First-principles data

[DFT-HSE06] Li1 Sb1 Te2 (P-42_1m, tetragonal), (100) surface plane, 11.0 Å film: ionization energy = 5.10 eV
[DFT (LDA)] Bi2 Ge1 Te4 (R-3m, rhombohedral), freestanding sheet, 2 layers: ionization energy = 5.13 eV
[DFT-r2SCAN] epsilon-InSe, freestanding sheet, 1 layer: ionization energy = 6.30 eV
[HSE03] B1 N1 (Fmm2, orthorhombic), freestanding sheet, 4 layers: ionization energy = 6.36 eV
[DFT-PBE] Ga1 In1 Se1 Te1, freestanding sheet (remark: doubtful): ionization energy = 4.80 eV
[DFT-PBEsol] O1 Pb1, freestanding sheet: ionization energy = 4.76 eV
[DFT-PBE] ordered Ge0.75Sn0.25 (P-3m1, trigonal), (10-10) surface plane, 7.2 Å film, hydrogen-capped: ionization energy = 4.42 eV
[DFT-PBEsol] ordered Sn0.5Si0.5O2 (P2_1/c, monoclinic), (010) surface plane, 9.1 Å film: ionization energy = 7.83 eV
[SCAN] Br1 I1 K1 Rb1 (P4/mmm, tetragonal), (110) surface plane, 14.1 Å film: ionization energy = 6.05 eV
[HSE06@PBE] I2 Pb1 (P6_3mc, hexagonal), freestanding sheet, 2 layers: ionization energy = 6.67 eV
[WC] ordered PbSe0.8Te0.2 (C2/m, monoclinic), (110) surface plane, 8.2 Å film: ionization energy = 4.63 eV
[LAK] Ag3 Au1 S2 (R32, rhombohedral), (0001) surface plane, 11.0 Å film: ionization energy = 5.80 eV